DFT results

Within HSE12, tetragonal Pt₂AuCu₅ (space group I4/mmm) is found to have a D(E) averaged from about 0.2 eV below to about 0.2 eV above EF of 0.196 states/eV per atom.
orthorhombic Eu₂Rh₄AsP₃ (space group Amm2) was studied in DFT (PBEsol) (remark: doubtful), where its D(E) averaged from about 0.2 eV below to about 0.2 eV above EF equals 0.930 states/eV per atom.
orthorhombic Cu₅ZnAl₂ (space group Cmmm) (on the lattice of Ni5ZnAl2) was studied in hybrid DFT (HSE06), where its D(E) averaged from about 0.2 eV below to about 0.2 eV above EF equals 0.181 states/eV per atom.
As3Se2 (space group R-3m) was studied in BEEF-vdW, where its D(E) averaged from about 0.2 eV below to about 0.2 eV above EF equals 0.503 states/eV per atom.
Within hybrid DFT (HSE06), MoSi2-type AlAu₂ is found to have a D(E) averaged from about 0.2 eV below to about 0.2 eV above EF of 0.208 states/eV per atom and a mean Fermi velocity ⟨vF⟩ of 13.04 10⁵ m/s.
hexagonal Mg₄Pt₂GaSi (space group P6̄m2) was studied in r2SCAN-L, where its D(E) averaged from about 0.2 eV below to about 0.2 eV above EF equals 0.156 states/eV per atom.
orthorhombic Nb₇Cr (space group Cmmm) was studied in hybrid DFT (HSE06), where its D(E) averaged from about 0.2 eV below to about 0.2 eV above EF equals 1.088 states/eV per atom.
hexagonal Ir₂Si₃ (space group P6₃/mmc) was studied in OFR2, where its D(E) averaged from about 0.2 eV below to about 0.2 eV above EF equals 0.307 states/eV per atom.
hexagonal Zr₂AgZn₆ (space group P6/mmm) was studied in SG4, where its D(E) averaged from about 0.2 eV below to about 0.2 eV above EF equals 0.473 states/eV per atom.
hexagonal HfZrCSe (space group P6₃mc) was studied in hybrid DFT (HSE06), where its D(E) averaged from about 0.2 eV below to about 0.2 eV above EF equals 0.168 states/eV per atom.
Within HSE12s, Ag2Zn (space group I4/mmm) (+2.4% biaxial strain in the (100) plane, other dimensions held) is found to have a D(E) averaged from about 0.2 eV below to about 0.2 eV above EF of 0.246 states/eV per atom, a mean Fermi velocity ⟨vF⟩ of 13.38 10⁵ m/s, a ΔE vs. the undeformed cell of 9.881 meV/atom and an average of the two in-plane principal stresses (tension taken as positive) of 3.638 GPa.
tetragonal MoAgPt (space group I4mm) (on the lattice of MoRhPt) was studied in DFT (r2SCAN), where its D(E) averaged from about 0.2 eV below to about 0.2 eV above EF equals 0.487 states/eV per atom, its mean Fermi velocity ⟨vF⟩ equals 5.836 10⁵ m/s, its direction-averaged Drude plasma frequency equals 5.725 eV, its in-plane Drude plasma frequency equals 6.201 eV, its product of resistivity and electron mean free path, averaged over directions equals 9.809 10⁻¹⁶ Ω m² and its ab-plane ρ × λ equals 8.448 10⁻¹⁶ Ω m².
Ti6O (space group P-31m) (-1% biaxial strain in the (11-20) plane) was studied in hybrid DFT (HSE06), where its D(E) averaged from about 0.2 eV below to about 0.2 eV above EF equals 0.443 states/eV per atom, its ΔE vs. the undeformed cell equals 2.768 meV/atom and its average of the two in-plane principal stresses (tension taken as positive) equals -3.000 GPa.
Within DFT (r2SCAN), hexagonal CuSnBi (space group P6₃mc) is found to have a D(E) averaged from about 0.2 eV below to about 0.2 eV above EF of 0.383 states/eV per atom.
Within OFR2, V2RhC (space group P63/mmc) is found to have a D(E) averaged from about 0.2 eV below to about 0.2 eV above EF of 0.769 states/eV per atom.
tetragonal Mo₂RuNi (space group P4/mmm) was studied in DFT (r2SCAN), where its D(E) averaged from about 0.2 eV below to about 0.2 eV above EF equals 0.597 states/eV per atom and its mean Fermi velocity ⟨vF⟩ equals 5.355 10⁵ m/s.
rhombohedral Lu₅C (space group R3̄m) (on the lattice of Sc5C) was studied in DFT (PBEsol), where its D(E) averaged from about 0.2 eV below to about 0.2 eV above EF equals 0.899 states/eV per atom.
Within DFT-LDA, triclinic CuAl₇ (space group P1̄) is found to have a D(E) averaged from about 0.2 eV below to about 0.2 eV above EF of 0.348 states/eV per atom.
orthorhombic TaMo₇ (space group Cmmm) was studied in vdW-DF2, where its D(E) averaged from about 0.2 eV below to about 0.2 eV above EF equals 0.591 states/eV per atom.
Within MS2, tetragonal ZrAl₂Ga (space group I4/mmm) (on the lattice of ZrAl2Si) is found to have a D(E) averaged from about 0.2 eV below to about 0.2 eV above EF of 0.287 states/eV per atom and a mean Fermi velocity ⟨vF⟩ of 7.090 10⁵ m/s.
orthorhombic La₂Ag₂ZnHgGa₄ (space group C222) was studied in rVV10+U, where its D(E) averaged from about 0.2 eV below to about 0.2 eV above EF equals 0.407 states/eV per atom.
rhombohedral La₂NiZn (space group R3m) was studied in DFT (r2SCAN), where its D(E) averaged from about 0.2 eV below to about 0.2 eV above EF equals 1.081 states/eV per atom, its mean Fermi velocity ⟨vF⟩ equals 2.337 10⁵ m/s, its direction-averaged Drude plasma frequency equals 2.740 eV, its in-plane Drude plasma frequency equals 3.066 eV, its bare c-axis plasma frequency ωp,c equals 1.929 eV and its product of resistivity and electron mean free path, averaged over directions equals 19.57 10⁻¹⁶ Ω m².
MgSc2Co2 (space group Immm) (at 1.5 GPa) was studied in DFT (PBEsol), where its D(E) averaged from about 0.2 eV below to about 0.2 eV above EF equals 0.683 states/eV per atom.
orthorhombic Nb₂WMo₃ (space group Cmm2) was studied in optB88-vdW, where its D(E) averaged from about 0.2 eV below to about 0.2 eV above EF equals 0.592 states/eV per atom.
Within DFT-LDA, hexagonal Sr₂NiAl₂Ga (space group P6̄m2) (on the lattice of Sr2PdAl2Ga) is found to have a D(E) averaged from about 0.2 eV below to about 0.2 eV above EF of 0.722 states/eV per atom.
tetragonal Au₂Ag₂Al (space group I4/mmm) was studied in DFT (r2SCAN), where its D(E) averaged from about 0.2 eV below to about 0.2 eV above EF equals 0.246 states/eV per atom, its direction-averaged Drude plasma frequency equals 7.895 eV, its in-plane Drude plasma frequency equals 8.191 eV, its bare c-axis plasma frequency ωp,c equals 7.267 eV, its product of resistivity and electron mean free path, averaged over directions equals 10.30 10⁻¹⁶ Ω m² and its ab-plane ρ × λ equals 9.360 10⁻¹⁶ Ω m².
Within PBEsol+SOC, cubic WMoNiAl (space group F4̄3m) is found to have a D(E) averaged from about 0.2 eV below to about 0.2 eV above EF of 0.826 states/eV per atom.
Within DFT (PBEsol), trigonal BaIrSiO₆ (space group P312) is found to have a D(E) averaged from about 0.2 eV below to about 0.2 eV above EF of 0.617 states/eV per atom, a spin polarisation of the electronic states near the Fermi level of 28.69 % and a maximum local spin moment of 0.566 Bohr magnetons.
Within r2SCAN+D3(BJ), monoclinic TiSnS₂Se₂ (space group Pm) (at 6 GPa) is found to have a D(E) averaged from about 0.2 eV below to about 0.2 eV above EF of 0.195 states/eV per atom.
Within mBEEF, SnSTe (space group P63mc) (+1% uniaxial strain along [1-100]) is found to have a D(E) averaged from about 0.2 eV below to about 0.2 eV above EF of 0.180 states/eV per atom.
tetragonal Mo₃Ru (space group P4/mmm) (on the lattice of Ta3Ru) was studied in DFT (r2SCAN), where its D(E) averaged from about 0.2 eV below to about 0.2 eV above EF equals 1.255 states/eV per atom and its mean Fermi velocity ⟨vF⟩ equals 3.235 10⁵ m/s.
Within SCAN, hexagonal TaZr₃C₂N₂ (space group P6̄m2) (on the lattice of TaNb3C2N2) is found to have a D(E) averaged from about 0.2 eV below to about 0.2 eV above EF of 0.341 states/eV per atom.